Simulation summary

* ordered Na₁.₅Li₀.₅CrO₄ in Amm2: GGA-PBEsol mean distance from Li to its 4 nearest neighbours 2.139 Å
* Li₄InVO₆ in Cm: GGA-PBEsol mean distance from Li to its 4 nearest neighbours 2.009 Å
* ordered Na₀.₇₅Li₀.₂₅AlO₂ in C2: GGA-PBEsol mean distance from Li to its 4 nearest neighbours 2.129 Å, mean distance from Na to its 4 nearest neighbours 2.303 Å